Pt8Ge3Si5 [Pm], +1% biaxial strain in the (001) plane by PBE => density of states N(E) averaged over approximately E_F ± 0.4 eV 0.251 states/eV per atom